Simulation summary

According to r2SCAN+rVV10, Al2In4N5As (Cm, monoclinic) has a N(E) within ~0.4 eV of EF of 0.066 states/eV per atom.
According to HSE12s+SOC, PdZr2H2(100) surface (I4/mmm, tetragonal) (9.5 Å thick film) has a N(E) within ~0.2 eV of EF of 0.648 states/eV per atom.
At the rVV10 level, Cr substituting for Pt in HfZrPtSe6 (Cm) (16.7% Cr) (remark: doubtful: the moment doesn't fit the electron count, so bands are partly filled on this k-mesh) shows a total magnetic moment per cell of 2.816 Bohr magnetons and a maximum site-projected spin moment of 2.756 Bohr magnetons.
According to DFT (r2SCAN), Co2FeScSb2 (Pmn2_1, orthorhombic) has a cell parameter a of 4.205 Å, a b-axis lattice constant of 8.297 Å and a cell parameter along the c axis of 5.937 Å.
According to DFT (r2SCAN), a Ga substitutional on Ge in ThGe (Fm-3m, cubic) (on 1 of 16 sublattice sites) has a N(E) within ~0.4 eV of EF of 0.401 states/eV per atom.
At the DFT (PBEsol) level, a N substitutional on O in Nb6O (C2/m, monoclinic) (on 1 of 4 sublattice sites) shows an energy of substitution of 1.24 eV.
At the hybrid DFT (HSE06) level, ZnCaPH(11-20) surface (P6_3mc, hexagonal) (4.0 Å thick film) shows a calculated lowest direct bandgap of 3.010 eV.
According to DFT (r2SCAN), the (11-20) surface of BaSrO2 (P-6m2) (7.3 Å film) has a valence band maximum below the vacuum level of 1.98 eV.
According to hybrid DFT (HSE06), the (110) surface of Ti5Ru4Rh (P4/mmm) (4.3 Å film) has a N(E) within ~0.2 eV of EF of 0.527 states/eV per atom.
According to DFT (r2SCAN), M-type TaGdO4(010) surface (C2/c, monoclinic) (5.5 Å thick film) has an E_surf of 1.42 J m⁻².
According to DFT (r2SCAN), In3AsS3 (Cm, monoclinic) has an electron band mass of 0.14 m_e.
According to HSEsol, Sc4As3Te (P6_3/mmc, hexagonal) has a N(E) within ~0.4 eV of EF of 0.231 states/eV per atom.
At the BEEF-vdW level, RuCo2Cu (P4/mmm) shows a N(E) within ~0.4 eV of EF of 1.087 states/eV per atom, a DOS spin polarization near EF of -35.39 % and a maximum site-projected spin moment of 1.694 Bohr magnetons.
According to vdW-DF-C09, VS2 (P63mc) has a N(E) within ~0.4 eV of EF of 0.596 states/eV per atom.
At the hybrid DFT (HSE06) level, K2SBr5Cl (I4mm, tetragonal) shows an electron band mass of 0.39 m_e.
According to DFT (r2SCAN), a neutral N-site vacancy (next to 4 V and 2 Zr) in VZr3HfN5 (I4mm, tetragonal) (vs. pure elements, 50 atoms/cell) (remark: not the ground state) has a defect formation energy of 3.12 eV.
At the DFT (PBEsol) level, Ga2TiHf2 (P4/mbm, tetragonal) shows a lowest zone-center optical phonon frequency (negative if imaginary) of 76.12 cm^-1.
According to hybrid DFT (HSE06), neutral Al on the Ni site in Al3NiHf2 (P6_3/mmc, hexagonal) (36-atom host supercell) has a N(E) within ~0.4 eV of EF of 0.564 states/eV per atom.
According to r2SCAN+SOC, a W substitutional on Mo (site 1 of 4) in Mo3Ta (P4/mmm, tetragonal) (on 1 of 24 sublattice sites) has a N(E) within ~0.4 eV of EF of 0.497 states/eV per atom.
At the OFR2 level, a neutral Se interstitial in Ti3ZrC2Se2 (P3m1, trigonal) (vs. pure elements, 32 atoms/cell) (remark: doubtful: it includes the strain energy of another functional's geometry) shows a defect formation energy of 5.87 eV.
At the r2SCAN+SOC level, W5V3(110) surface (P4/mmm, tetragonal) (6.5 Å thick film) (remark: doubtful: it includes the strain energy of another functional's geometry) shows an E_surf of 3.43 J m⁻².
According to DFT (PBEsol), Ba8SiGeBr8 (P-1) (remark: doubtful: the gap is so narrow that the bands may be inverted) has a hole effective mass mh* harmonically averaged over directions of 0.714 m_e.
According to hybrid DFT (HSE06), a neutral Ar interstitial in SnZr3Te8 (P6_3mc, hexagonal) (vs. pure elements, 24 atoms/cell) (remark: doubtful: it includes the strain energy of another functional's geometry) has a defect formation energy of 1.96 eV.
According to PET-OMat-S (machine-learned potential), AuBa2Se(100) surface (Pmmn, orthorhombic) (9.1 Å thick film) has an E_surf of 0.43 J m⁻².